MgTe (space group Fm-3m)
functional: DFT-r2SCAN
median energy of the optical transitions: 4.883 eV

SnPtS4 (space group C2/m)
functional: OFR2
median energy of the optical transitions: 3.668 eV

Ag3PO4 (space group R3c)
functional: DFT-PBEsol
median energy of the optical transitions: 6.660 eV

Ge3Si3N8 (space group P-6)
functional: DFT-r2SCAN
median energy of the optical transitions: 9.829 eV